First-principles data

LAK on r²SCAN geometries gives an O atom (neighbours In at 2.11 Å (which has 5 O), In at 2.11 Å (6 O), In at 2.14 Å (4 O); 2.98 Å from the defect) at an O vacancy (charge +1; the missing O was bonded to 3 In; nearest metals In at 1.9 Å, In at 2.2 Å, In at 2.3 Å, Ga at 3.0 Å and Zn at 3.1 Å) in non-crystalline In–Ga–Zn oxide with [In]:[Ga]:[Zn] = 4:2:3 (remark: not checked against measurements; a learned potential made the glass; it may ionize in a larger cell; this form is never the stable one in HSE06) a ¹⁷O isotropic hyperfine coupling constant of -55.1 MHz, a ¹⁷O hyperfine coupling A_xx (smallest-magnitude principal value) of -45.3 MHz, an intermediate-magnitude principal value of the ¹⁷O hyperfine tensor of -46.0 MHz and a ¹⁷O HFC tensor principal value of greatest magnitude of -74.1 MHz.
RPBE on r²SCAN+rVV10 geometries gives single Zn atom on suspended single-layer 1H-WSe₂ with one V_Se in the top face (remark: not checked against measurements) a penetration barrier through the sheet from the most stable site of 4.28 eV.
rev-vdW-DF2 gives AlF* + * → Al* + F* on Mo(111), with * a surface site an Al-F separation at the saddle point for the dissociating bond of 2.59 Å, a rigid-slab imaginary frequency at the first-order saddle point, given as a positive number of 118 cm^-1, a net atomic Bader charges summed over the adsorbate in the transition state of -0.15 e and a ZPVE correction to the forward barrier height of -0.01 eV.
binary-encounter-Bethe (BEB) theory on Hartree-Fock orbitals with an ωB97M-V threshold gives gaseous MnI3 (name: manganese triiodide) (remark: not checked against measurements; its ionization threshold is unsure; Hartree-Fock's electronic state may differ from DFT's; spin-contaminated) a total electron-impact ionization cross section at 10 eV of 0.107 Å², a total electron-impact ionization cross section at 12 eV of 1.74 Å², a total electron-impact ionization cross section at 15 eV of 5.33 Å², a total electron-impact ionization cross section at 20 eV of 9.98 Å², a total electron-impact ionization cross section at 30 eV of 15.1 Å² and a total electron-impact ionization cross section at 50 eV of 17.9 Å².
r²SCAN+rVV10 predicts that a free-standing Hf₀.₅Zr₀.₅O₂ slab (parent phase: polar orthorhombic Pca21, orientation: (101), cation layers: 8) (c as the polar axis, Hf and Zr alternating plane by plane, 37 Å² slab cell carrying 1 added F⁻ on its positive face and the same number of added H⁺ on its negative face) (remark: not checked against measurements) has an E_surf (mean of both faces, relative to the crystal and free HF at 0 K) of 1.36 J/m², a ΔE vs. bulk m-phase (P21/c) and free HF at 0 K of 430.0 meV per cation, a polymorph energy of the bulk from which the slab was cut, measured from the monoclinic (P21/c) bulk of 38.7 meV per cation and an adsorption energy ΔE_ads of HF on the bare slab, normalized per pair of surface charges added (negative if stabilizing) of -3.878 eV.
PBE0-D3(BJ) on r²SCAN+rVV10 geometries gives one Kr atom in a-Si₄O₅N₂ (remark: not checked against measurements; a learned potential made the glass) a median of E_TS − E_gas for permeation over 5 cells (TS: highest point of the easiest path through the glass, gas: free-gas reference state) of 3.05 eV and an activation energy for diffusion, from the most stable site to the top of the easiest path through the glass (median of 5 cells) of 3.28 eV.
r²SCAN+rVV10 gives the reaction Si-H* + Hf(MeCp)2Me(OMe) → Si-Hf(MeCp)2(OMe)* + CH4 (ligand exchange on a hydrogen-ended surface) on H-terminated Si(100)-(2×1) with one H per dimer atom (A = 1.18 nm² per surface cell) (remark: not checked against measurements) an activation energy with respect to the adsorbed reactant of 1.32 eV, an E_TS relative to separated reactants of 0.69 eV and an E_a,rev (from adsorbed products) of 1.28 eV.
CCSD(T)//ωB97X-D3(BJ) gives the gas-phase dissociation RhMeF2 → RhMeF + F (remark: not checked against measurements) a bond strength (BDE, 0 K) of 4.13 eV.
scalar-relativistic CCSD(T) gives the magnesium–gold neutral-atom pair in isolation (lowest-energy electronic solution found, vs. two non-interacting atoms) (remark: not checked against measurements) an interatomic potential at 2 Å of -0.301 eV and an interatomic potential at 2.2 Å of -1.348 eV.
r²SCAN ΔSCF gives the O atom (of those within 4 Å) whose 1s level changes most at an O vacancy (charge 0) in amorphous In-Zn oxide (In:Zn = 1:5) (remark: not checked against measurements; a learned potential made the glass; some sites may ionize in a larger cell) an O 1s ⟨ΔE_b⟩ over 8 sites (zero at the mean O binding energy of the film without defects) of 0.10 eV, a lowest of 8 site-resolved oxygen 1s binding-energy shifts, with the oxygen mean in the defect-free film taken as zero of -0.56 eV, a ΔBE(O 1s) relative to the O mean in the defect-free film (max of 8 sites) of 0.50 eV, a site-to-site variation (1σ) in the O 1s core-level shift across 8 sites of 0.31 eV, an average O 1s binding energy of the 3 sites bonded to 1 In and 3 Zn minus the average for O in the defect-free film of 0.33 eV and an avg. ΔBE(O 1s) (3 sites bonded to 4 Zn, vs. mean O BE of the defect-free film) of 0.09 eV.
r2SCAN predicts that an interstitial carbon atom at the commensurate interface between tetragonal MoSi₂(110) and the Ta-terminated (0001) surface of WC-type TaN (Γ = 1/0.71 atoms/nm², 4:9 interface supercell, twisted by 0.1°, TaN lattice strained 2.8% and 2.5%) (remark: this method missed its lab check; an idealized interface, with no sites tried inside the TaN; a lower, rearranged form isn't counted; the host has moments that may be an artifact; the conductor would break within itself first) has a Rice-Wang embrittlement energy per solute atom, signed negative for embrittlers and positive for cohesion enhancers, solute ending up on the MoSi₂ fracture surface of -0.11 eV and a change in work of separation per unit area, solute on the MoSi₂ fracture surface of -0.02 J/m².
rev-vdW-DF2 predicts that *CH₂C(CH₂)NCH → *CH₂C(CH₂)N + *CH on the Si-terminated (111) facet of CoSi₂ (remark: not checked against measurements) has a reaction energy with each species adsorbed separately of 0.17 eV.
r²SCAN molecular dynamics predicts that the recoil ejection of C from the surface of bare TaC(100) surface (single trajectory, topmost C bonded to 5 Ta atoms of the slab and given 9.255 eV of kinetic energy along the outward normal, 0.79 nm² supercell, T = 0 K) has a height of the C atom above its initial position at 51.16 fs of 3.55 Å and a height of the C atom above its initial position at 66.25 fs of 4.08 Å.
PBE0-D3(BJ)//ωB97X-D3(BJ) predicts that gaseous MnCp2⁻ (singlet, anion of: bis(cyclopentadienyl)manganese) has an electronic energy of the S = 2 state with respect to the S = 0 state of 0.22 eV and an electronic energy of the septet relative to the singlet of 0.12 eV.
DD-PBE0 on HSE06 geometries gives O at an interstitial site adjacent to a C interstitial in 4H-silicon carbide (4H polytype, charge -1, spin 1/2, about Cs symmetry, nucleus: Si with 4 C at 1.82 to 1.93 Å and 1 O at 1.93 Å, 1.82 Å from the atom with the most spin) (remark: the isotropic part lacks core polarization) a ²⁹Si isotropic hyperfine coupling constant of 29.2 MHz and a b(²⁹Si) (A∥ = a + 2b) of 0.57 MHz.
LDA gives h-BN-like Al₀.₇₅Sc₀.₂₅N with 16.7% Ga substitution on the cation sublattice, layers constrained to be planar (wz (0001) in-plane lattice, ε_∥ = -1%, 1 SQS, Al₂₈Sc₁₂Ga₈N₄₈) (remark: not checked against measurements) an a-axis lattice parameter of 3.175 Å and a c lattice parameter of 4.546 Å.